Formula, Symmetry, Case, Theory, Result
InRhFeHf, F-43m, "neutral antisite Hf on the In sublattice, 32-atom simulation cell, with respect to the elemental phases", r²SCAN, formation energy -0.41 eV
1T-TiS2, -, "Zn dopant on a Ti site, on 1 of 9 sublattice sites", rVV10, density of states within about 0.4 eV of the Fermi level 0.341 states/eV per atom
AuPd2RhSc4(10-10) surface, R-3m, 5.3 Å thick film, GGA-PBEsol, surface energy 1.50 J/m2
Pd2P(110) surface, Cmc2_1, 7.9 Å thick film, GGA-PBEsol, mean distance to the nearest neighbour 2.296 Å; distance between the film's outermost nuclei 6.680 Å; shortest distance between two atoms 2.256 Å